Computed values

compound & space group & system & functional & remark & result \\
\hline
GaLiNiRh & F$\bar{4}$3m & - & TM & - & volume per atom 11.9 Å3/atom \\
FeIr$_{3}$ & Pm$\bar{3}$m & - & r2SCAN+SOC & not the ground state; doubtful & DOS within ~0.2 eV of E$_{F}$ 1.085 states/eV per atom \\
HgSn2Se3 & I4/mmm & - & PET-OMat-S (machine-learned potential) & without LO-TO splitting & ω$_{max}$(Γ) 109 1/cm \\
ZrTiSnS6 & R-3 & R-3 order with 0% unlike pairs & HSE06+D3 & - & calculated E$_{g}$ 1.31 eV \\
Co$_{2}$NiPt & P4/mmm & (001) in-plane biaxial strain of -1.6% & EAM (force field) & - & volume per atom 11.6 Å3/atom \\
BaIrLa$_{2}$ & R$\bar{3}$m & - & vdW-DF-cx & - & DOS within ~0.2 eV of E$_{F}$ 0.933 states/eV per atom \\
Fe$_{5}$Mn$_{3}$ & I4/mmm & - & MACE-MPA-0 (machine-learned potential) & - & E$_{f}$ 0.06 eV/atom \\
Cd$_{4}$Co & Ibam & - & GGA-PBEsol & - & mass per unit volume 8.865 g/cm³; average nearest-neighbour interatomic distance 2.641 angstrom; cell parameter a 6.803 angstrom; cell parameter along the b axis 12.18 angstrom; length of lattice vector c 4.599 angstrom; mean distance between the cadmium site and the 2 closest atoms 2.726 angstrom \\